At the HSE06-D3(BJ)//r²SCAN+rVV10 level, the etch step (*O)SiF3 + SF4(g) → *OSF3 + SiF4(g) (SF4 breaking the last Si-O back bond; once the site has reacted with 2 HF) on amorphous SiO2 with 4.1 OH per nm² (at the Si that starts bonded to F at 1.56, F at 1.57, F at 1.57 and O at 1.60 Å, whose 1.60 Å bond breaks, 1.45 nm² cell) (remark: not checked against measurements; a better way to the gas may need less; one patch of a glass that a learned potential made; one site of one small amorphous model; the surface is metastable, as it has a lower form) shows a desorption energy of the gas-phase product of 0.38 eV.